Calculated properties

aqueous-phase reaction between Si(OH)2(OSiH3)(CH2NH2) and H2O forming Si(OH)3(CH2NH2) and SiH3(OH), 1 M undissociated species in pure water, implicit solvent only by ωB97M-V/C-PCM//B3LYP-D4 (remark: checked against only a few measurements) -> ΔG_rxn at 25 °C -32.8 kJ/mol
tetragonal (P42/nmc) ZrO2 with Ce on 6.25% of the cation sites, the dopants occupying adjacent cation planes in turn, normal to the b axis of the polar phase, unstrained Zr30Ce2O64 supercell by DFT (LDA) (remark: the same calculation in r2SCAN+rVV10 missed its lab check) -> mean static dielectric constant at fixed strain 39.1, lowest principal static κ at fixed strain 21.9, intermediate principal value of the clamped static dielectric tensor 47.3, maximum principal static dielectric constant, strain-clamped 48.2